| Compound | System | Theory | Result |
|---|---|---|---|
| the first intermediate in the aqueous cleavage of the In-As bond of In(OH)2(H2O)-AsH2 (a cluster model of InAs) by HF2⁻ | 3 further explicit waters, etchant at 1 mol/L, a path on which the metal first binds the new group; at this point: with the bond whole and a new group other than water on the metal | B3LYP-D4/C-PCM | d(In–As) for the bond to the leaving group 2.585 Å; new In–F bond length 2.086 Å; angle subtended at the central atom by the added group and the leaving group 116 degrees |
| second activated complex formed as water breaks the In–As bond of InCl2(H2O)-AsH2 (a cluster mimicking InAs) in an aqueous medium | 3 further explicit waters, in pure water, hydrolysis; at this point: In-As breaks | B3LYP-D4/C-PCM | d(In–As) for the bond to the leaving group 3.637 Å; imaginary-mode frequency νi (magnitude) 64 cm^-1 |
| first transition state in the aqueous cleavage of the In-As bond of InCl2(H2O)-AsH2 (a cluster model of InAs) by acid hydrolysis with H3O⁺ | 3 further explicit waters, etchant at 1 mol/L, hydrolysis; at this point: H transfer | B3LYP-D4/C-PCM | d(In–As) for the bond to the leaving group 2.585 Å; imaginary-mode frequency νi (magnitude) 877 cm^-1 |
| the third intermediate in the aqueous cleavage of the In-As bond of In(OH)2(H2O)-AsH2 (a cluster model of InAs) by acetic acid | 3 further explicit waters, etchant at 1 mol/L, a path on which the metal first binds the new group; at this point: with the bond whole and a new group other than water on the metal | B3LYP-D4/C-PCM | d(In–As) for the bond to the leaving group 2.759 Å |